First-principles data

1. trigonal VSi₂ (P3₁12, No. 151), neutral vanadium antisite on the Si site, 27-atom cell: r2SCAN meta-GGA mean outward NN displacement Δr around the defect 0.006 Å, maximum host-atom displacement Δr_max 0.064 Å
2. HfZr2TiSi4 (Pm), neutral Zr vacancy (site 1 of 2), 32-atom cell: r2SCAN meta-GGA mean outward NN displacement Δr around the defect -0.085 Å, maximum host-atom displacement Δr_max 0.129 Å
3. monoclinic InSc₄YN₆ (C2, No. 5), neutral In antisite on the Sc site (site 1 of 4), 36-atom cell: DFT (PBE) mean outward NN displacement Δr around the defect 0.064 Å, maximum host-atom displacement Δr_max 0.086 Å
4. trigonal Zn₅CdS₆ (P3m1, No. 156), neutral vacancy on the S sublattice (site 5 of 6), 36-atom cell: DFT (PBEsol) mean outward NN displacement Δr around the defect -0.249 Å, maximum host-atom displacement Δr_max 0.606 Å